DFT (PBEsol) run on CoNi4Au3 (Cmmm) finished: magnetic moment = 0.49 μB/atom
DFT (PBEsol) run on La2Ni4CoSi3 (P-4m2) finished: magnetic moment = 0.21 μB/atom
r2SCAN meta-GGA run on Ba2CoCuN2 (Pmmm) finished: magnetic moment = 0.02 μB/atom
DFT (PBEsol) run on Sc4ZrFe5 (P4/mmm), at 6 GPa finished: magnetic moment = 0.20 μB/atom
HLE17 run on Ba3MnSb2O6 (P-3m1) finished: magnetic moment = 0.37 μB/atom
DFT (PBEsol) run on HfPdFeGa (I-4m2), [001], [110] shear strain component = +3.6% finished: magnetic moment = 0.00 μB/atom
DFT (PBEsol) run on RhCo3Ni2 (Amm2), ε_biax = +2.4% in the (001) plane, all other strains zero finished: magnetic moment = 1.24 μB/atom
HSE06 hybrid DFT run on Y3Fe2Au (P4/mmm), using the Y3Ru2Au cell parameters finished: magnetic moment = 0.88 μB/atom
HISS run on CrMg3 (I4/mmm) finished: magnetic moment = 1.15 μB/atom
r2SCAN+D3(BJ) run on Cu2MoCl6 (R3) finished: magnetic moment = 0.22 μB/atom
rMS-RPBEl run on ThCr2Si2-type NpCo2Si2 (remark: not the ground state) finished: magnetic moment = 0.74 μB/atom
HSE06 hybrid DFT run on MnNiGa (P6_3/mmc) finished: magnetic moment = 1.42 μB/atom
PBEsol+SOC run on TaRhCoPt (Pmmm), ε_[001] = -1%, uniaxial finished: magnetic moment = 0.17 μB/atom
DFT (PBEsol) run on CrPt2In (P4/mmm), (001)-plane biaxial strain: -1.2% finished: magnetic moment = 0.00 μB/atom
HSE06 hybrid DFT run on Ba4CuO5 (I4/m) finished: magnetic moment = 0.10 μB/atom
r2SCAN meta-GGA run on HTT La2NiO4 finished: magnetic moment = 0.00 μB/atom
DFT (PBEsol) run on Y2MnPt4As3 (P-4m2), using the Y2MnNi4As3 cell parameters finished: magnetic moment = 0.29 μB/atom
HSE06 hybrid DFT run on MnNi4Au (P-1), using the MnPd4Au cell parameters finished: magnetic moment = 0.56 μB/atom
HISS run on Fe3Co4Ge2 (P-3m1) finished: magnetic moment = 1.73 μB/atom
EV93 run on Y2Mn3FeSi4 (P-4m2) finished: magnetic moment = 0.64 μB/atom
mBEEF run on MnPt7 (Cmmm), (001)-plane biaxial strain: -1.5% finished: magnetic moment = 0.58 μB/atom
DFT (PBEsol) run on ordered Hf3Zr0.5Ti0.5P (P4/mmm) finished: magnetic moment = 0.06 μB/atom
HSE06 hybrid DFT run on Sb2CrO2S3 (I4/mmm), ferromagnetic (101) sheets with alternating magnetization finished: magnetic moment = 0.00 μB/atom
PBEsol+SOC run on CuFe2Si (Fm-3m) finished: magnetic moment = 0.60 μB/atom